HSE predicts that AgCu2InSe4 in I-42m has a density of states within about 0.2 eV of the Fermi level of 0.552 states/eV per atom. HSE12s+SOC predicts that orthorhombic NbMoRuPt in Pmmm has a density of states within about 0.2 eV of the Fermi level of 0.600 states/eV per atom and a mean Fermi velocity of 6.678 10⁵ m/s.